{"compound": "an N dangling bond (backed by two Si) with added H near the interface of SiO2 on Si3N4", "system": "6.6 Å into the amorphous Si3N4 from interface 2", "method": "DFT-HSE06", "remark": "one site in one model; a lower structure may be missing; not checked against measurements", "binding energy (positive if bound) relative to a free H atom (charge +1 before and after) [eV]": 3.71, "binding energy (positive if bound) relative to a free H atom (charge 0 before and after) [eV]": 4.74, "binding energy (positive if bound) relative to a free H atom (Fermi level at the VBM of amorphous Si3N4) [eV]": 3.71, "binding energy (positive if bound) relative to a free H atom (Fermi level at mid-gap of amorphous Si3N4) [eV]": 3.98, "binding energy (positive if bound) relative to a free H atom (Fermi level at the CBM of amorphous Si3N4) [eV]": 1.76}
{"compound": "Ga vacancy with added H near the interface of amorphous SiO2 on amorphous InGaZnO4 (model 2)", "system": "a-InGaZnO4 side of interface 1, d = 2.4 Å", "method": "DFT-HSE06", "remark": "one site in one model; includes a wider rearrangement of the stack; the defect moves or rebonds away from this site; not checked against measurements", "binding energy (positive if bound) relative to a free H atom (charge +1 before and after) [eV]": 3.78}
{"compound": "defect complex of Ti_In and H near the interface of amorphous Al2O3 on amorphous In3GaZn2O8", "system": "a-In3GaZn2O8 side of interface 1, d = 2.3 Å", "method": "DFT-HSE06", "remark": "one site in one model; not checked against measurements", "binding energy (positive if bound) relative to a free H atom (Fermi level at the VBM of amorphous In3GaZn2O8) [eV]": 5.28, "binding energy (positive if bound) relative to a free H atom (Fermi level at mid-gap of amorphous In3GaZn2O8) [eV]": 4.15, "binding energy (positive if bound) relative to a free H atom (Fermi level at the CBM of amorphous In3GaZn2O8) [eV]": 3.02}
{"compound": "hydrogen–oxygen-vacancy complex in the vicinity of the Si(001)–Al2O3 interface", "system": "0.2 Å into the amorphous Al2O3 from interface 1, the upper (001) face of Si against Al2O3", "method": "DFT-r2SCAN", "remark": "one site in one model; its depth differs with its charge; not checked against measurements", "binding energy (positive if bound) relative to a free H atom (Fermi level at the CBM of Si) [eV]": 1.80}
{"compound": "near-interfacial N-DB (backed by 2 Si, H added) in the Si3N4/Si(001) stack", "system": "a-Si3N4 side of interface 2, d = 1.4 Å", "method": "HISS", "remark": "one site in one model; a lower structure may be missing; not checked against measurements", "binding energy (positive if bound) relative to a free H atom (charge 0 before and after) [eV]": 5.00, "binding energy (positive if bound) relative to a free H atom (Fermi level at the VBM of Si) [eV]": 4.85, "binding energy (positive if bound) relative to a free H atom (Fermi level at mid-gap of Si) [eV]": 4.14, "binding energy (positive if bound) relative to a free H atom (Fermi level at the CBM of Si) [eV]": 3.44}
{"compound": "Ge dangling bond (Ge_3≡Ge•) with added H near the HfO2/Ge(001) interface", "system": "0.4 Å below the upper HfO2/Ge(001) interface (interface 1), in the Ge", "method": "HISS", "remark": "one site in one model; a lower structure may be missing; not checked against measurements", "binding energy (positive if bound) relative to a free H atom (charge 0 before and after) [eV]": 2.89, "binding energy (positive if bound) relative to a free H atom (Fermi level at the VBM of Ge) [eV]": 2.89, "binding energy (positive if bound) relative to a free H atom (Fermi level at mid-gap of Ge) [eV]": 2.78, "binding energy (positive if bound) relative to a free H atom (Fermi level at the CBM of Ge) [eV]": 2.31}
{"compound": "near-interface C dangling bond (three C–Si back bonds) in SiO2/4H-SiC(11-20) after H addition", "system": "d = 0.9 Å into 4H-SiC from interface 2", "method": "DFT-HSE06", "remark": "one site in one model; a lower structure may be missing; this method missed its lab check", "binding energy (positive if bound) relative to a free H atom (charge 0 before and after) [eV]": 4.32, "binding energy (positive if bound) relative to a free H atom (Fermi level at the VBM of 4H-SiC) [eV]": 4.32, "binding energy (positive if bound) relative to a free H atom (Fermi level at mid-gap of 4H-SiC) [eV]": 4.32, "binding energy (positive if bound) relative to a free H atom (Fermi level at the CBM of 4H-SiC) [eV]": 3.12}
{"compound": "substitutional tungsten on the indium site with additional hydrogen in the vicinity of the amorphous Al2O3/bixbyite In2O3(001) interface", "system": "distance to interface 1: 6.6 Å, bixbyite In2O3 side", "method": "DFT-HSE06", "remark": "one site in one model; the passivant doesn't stay bonded at the defect; not checked against measurements", "binding energy (positive if bound) relative to a free H atom (charge +3 before and after) [eV]": 2.30, "binding energy (positive if bound) relative to a free H atom (charge +2 before and after) [eV]": 1.58, "binding energy (positive if bound) relative to a free H atom (Fermi level at the CBM of bixbyite In2O3) [eV]": 2.27}
{"compound": "H-decorated O vacancy near the interface of amorphous Al2O3 on amorphous InGaZnO4", "system": "a-Al2O3 side of interface 1, d = 0.6 Å", "method": "DFT-r2SCAN", "remark": "one site in one model; a lower structure may be missing; the passivant doesn't stay bonded at the defect; its depth differs with its charge; not checked against measurements", "binding energy (positive if bound) relative to a free H atom (Fermi level at the VBM of amorphous InGaZnO4) [eV]": 4.47, "binding energy (positive if bound) relative to a free H atom (Fermi level at mid-gap of amorphous InGaZnO4) [eV]": 3.72, "binding energy (positive if bound) relative to a free H atom (Fermi level at the CBM of amorphous InGaZnO4) [eV]": 2.96}
{"compound": "silicon dangling bond backed by one atom each of germanium, oxygen and silicon with added hydrogen close to where HfO2/SiO2 meets Si0.5Ge0.5(001) strained to silicon", "system": "depth 0.6 Å in Si0.5Ge0.5 from interface 1, upper Si0.5Ge0.5(001)/SiO2 interface", "method": "HISS", "remark": "one site in one model; a lower structure may be missing; the same calculation in HSE06 missed its lab check", "binding energy (positive if bound) relative to a free H atom (charge 0 before and after) [eV]": 3.60, "binding energy (positive if bound) relative to a free H atom (Fermi level at the VBM of Si0.5Ge0.5) [eV]": 3.55, "binding energy (positive if bound) relative to a free H atom (Fermi level at mid-gap of Si0.5Ge0.5) [eV]": 3.60, "binding energy (positive if bound) relative to a free H atom (Fermi level at the CBM of Si0.5Ge0.5) [eV]": 3.60}
{"compound": "an O vacancy with added H near the interface of amorphous Al2O3 on amorphous InGaZn4O7", "system": "1.0 Å into the amorphous InGaZn4O7 from interface 1", "method": "HISS", "remark": "one site in one model; not checked against measurements", "binding energy (positive if bound) relative to a free H atom (charge +1 before and after) [eV]": 3.52, "binding energy (positive if bound) relative to a free H atom (Fermi level at the CBM of amorphous InGaZn4O7) [eV]": 2.39}
{"compound": "Ga dangling bond (backed by three As) with added H near the interface of HfO2 on GaAs(110)", "system": "depth 0.9 Å in GaAs from interface 1, upper GaAs(110)/HfO2 interface", "method": "DFT-HSE06", "remark": "one site in one model; a lower structure may be missing; not checked against measurements", "binding energy (positive if bound) relative to a free H atom (charge 0 before and after) [eV]": 3.09, "binding energy (positive if bound) relative to a free H atom (Fermi level at the VBM of GaAs) [eV]": 2.07, "binding energy (positive if bound) relative to a free H atom (Fermi level at mid-gap of GaAs) [eV]": 2.69, "binding energy (positive if bound) relative to a free H atom (Fermi level at the CBM of GaAs) [eV]": 2.92}